First-principles data

formula, symmetry, system, functional, result, observed
HfZrNi8As4, #65, "biaxial ε∥ = -2%, (100) plane", r²SCAN, distance from nickel to the furthest atom in its first coordination sphere 2.607 Å; out-of-plane strain normal to (100) 2.221 %, -
Hf2ZrVMn2Si4, Cm, -, HSE, atomic volume 15.1 A^3/atom, -
Au4Cu3In, I4/mmm, -, PET-OMAD-S (machine-learned potential), bulk modulus B 139 GPa, -
SrMgZnF6, P312, "+1% biaxial strain in the (0001) plane, other dimensions held", HSE, calculated Eg^dir 7.743 eV; energy difference ΔE with respect to the unstrained lattice 1.009 meV atom⁻¹; mean biaxial stress (tension positive) 1.715 GPa, -
Mn2CuF6, #136, -, PBE+U, largest local magnetic moment (spin contribution) 4.630 μB, -
Ga2BN3, Imm2, at 10 GPa, HSE, CBM effective mass 0.38 m₀, -
TiP2O6F2, #147, -, HSE06+D3, atomic volume 13.1 A^3/atom, -
Ge3Bi2Te6, #160, +0.75% axial strain in the [11-20] direction, HSE12, density of states within about 0.4 eV of the Fermi energy 0.156 states/eV per atom, -
Ru2Ir9Co, #123, -, LAK, net spin moment 0.20 μ_B/atom, -
Ru2RhNiAl4, #99, -, PET-OMat-S (machine-learned potential), C44 107.7 GPa; Poisson's ratio from the Hill-averaged bulk and shear moduli 0.267; isotropic aggregate VP 6.512 km s⁻¹; isotropic aggregate VS 3.671 km s⁻¹; elastic Debye temperature θD 514.5 K, -
AuIn, #62, -, r²SCAN, atomic volume 21.3 A^3/atom, -
MgO2, #205, -, MACE-MPA-0 (machine-learned potential), ΔHf -1.84 eV per atom, formation enthalpy = -148.9 kcal/mol (298 K)
Mg2Ti2Ir2InAl, #115, "biaxial ε∥ = +1%, (001) plane", GGA-PBEsol, atomic volume 15.7 A^3/atom, -
Ca2UP2O10, C2/m, -, r2SCAN+D3(BJ), atomic volume 12.6 A^3/atom, -
Hf2Sn3Te10, #164, "biaxial ε∥ = -2%, (0001) plane", r2SCAN+D3(BJ), density of states within about 0.4 eV of the Fermi energy 0.302 states/eV per atom; energy difference ΔE with respect to the unstrained lattice 7.986 meV atom⁻¹; mean biaxial stress (tension positive) -2.077 GPa, -
Sr2BiSbO6, R-3, -, N12-SX, calculated band-gap energy 3.50 eV, -